Compound & Space group & Method & Result \\
\hline
Ca$_4$PtZn & No. 15 & r2SCAN & D(E$_F$) with spin-orbit interaction 0.65 per eV per atom; cohesive energy with SOC 2.93 eV per atom \\
Th$_2$Rh$_5$Ge$_2$ & No. 123 & r2SCAN & D(E$_F$) with spin-orbit interaction 0.36 per eV per atom \\